Computed values

[r2SCAN ΔSCF on HSE06 geometries] SiO2/4H-SiC(1-100) stack, C atom (bonded to 3 Si at 1.78 to 1.80 Å; 3.3 Å from the defect's centre; 1.2 Å into the 4H-SiC from the interface) at interstitial C (charge 0; 1.1 Å into the amorphous SiO2 from the interface) in a stack (remark: atoms' shifts narrowly missed their lab check; one small model of the interface): core-level C 1s binding-energy shift (relative to the mean line inside the 4H-SiC without the defect) = -1.72 eV
[HSE06 ΔSCF on r2SCAN+rVV10 geometries] clean monoclinic HfO2(-111) slab, C atom (bonded to 3 H and Al) of intact adsorbed AlMe2(OiPr), coverage 0.76 per nm² (remark: not checked against measurements): core-level C 1s binding-energy shift (relative to C bonded to 3 H and Al in gaseous AlMe2(OiPr), 1.95 Å from its heavy neighbour) = -1.12 eV
[PBEsol ΔSCF on r2SCAN+rVV10 geometries] clean Si-Co-Si trilayer-terminated CoSi2(111), C atom (bonded to 3 H and Si; one of 3 alike) of intact adsorbed SiMe3(OH), coverage 0.91 per nm² (remark: not checked against measurements; the hole is probably overscreened in this small cell): core-level C 1s binding-energy shift (relative to C bonded to 3 H and Si in gaseous SiMe3(OH), after adding the adsorbate-free surface's work function) = -0.09 eV
[PBEsol ΔSCF on r2SCAN+rVV10 geometries] clean Ru(0001) surface, C atom (bonded to H, 2 C and Ru; one of 5 alike) of intact adsorbed Ru(EtCp)2, coverage 0.99 per nm² (remark: not checked against measurements; at best metastable, as a reacted form is lower; the hole is probably overscreened in this small cell; a charge-transfer final state, so the main line may lie higher): core-level C 1s binding-energy shift (relative to C bonded to H, 2 C and Ru in gaseous Ru(EtCp)2, a mean over 5 such atoms, after adding the adsorbate-free surface's work function) = 0.49 eV
[PBEsol ΔSCF on r2SCAN+rVV10 geometries] bare Mo(110), C atom (bonded to H and 2 C, and to Mo of the surface; one of 2 alike) of intact adsorbed MgCp2, coverage 0.89 per nm² (remark: not checked against measurements; partly dissociated, with a bond stretched by over 18%): core-level C 1s binding-energy shift (relative to C bonded to H, 2 C and Mg in gaseous MgCp2, after adding the adsorbate-free surface's work function) = -1.15 eV
[HSE06 ΔSCF on r2SCAN+rVV10 geometries] clean (0001) surface of β-Si3N4, C atom (in CHO; bonded to H and O, and to N of the surface) of reacted HCOOH (split into OH (on Si) and CHO (on N and Si)), coverage 0.67 per nm² (remark: not checked against measurements; the surface is metastable, as it has a lower form; other products may be lower; less sure, as electrons probably drifted into a level that the hole pulls down): core-level C 1s binding-energy shift (relative to C bonded to H and 2 O in gaseous HCOOH) = -1.73 eV
[PBEsol ΔSCF on r2SCAN+rVV10 geometries] Si(100)-(2×1), with one OH and one H on each dimer, and every OH on the same side of the row, C atom (in a molecule with no bond to the surface; bonded to 3 H and Si; one of 6 alike) of intact adsorbed SiMe3(NHSiMe3), coverage 0.85 per nm² (remark: not checked against measurements; the surface is metastable, as it has a lower form): core-level C 1s binding-energy shift (relative to C bonded to 3 H and Si in gaseous SiMe3(NHSiMe3)) = -0.71 eV
[r2SCAN ΔSCF on r2SCAN+rVV10 geometries] Al2O3 (amorphous, bare surface), C atom (in C2H6In; bonded to 3 H and In; one of 2 alike) of reacted InMe3 (split into C2H6In (on O) and CH3 (on Al)), coverage 0.90 per nm² (remark: not checked against measurements; one small patch, and a learned potential made the glass; other products may be lower): core-level C 1s binding-energy shift (relative to C bonded to 3 H and In in gaseous InMe3) = 0.02 eV, initial-state part of the C 1s shift (relative to C bonded to 3 H and In in gaseous InMe3) = 0.85 eV, final-state (screening) part of the C 1s shift (relative to C bonded to 3 H and In in gaseous InMe3) = -0.83 eV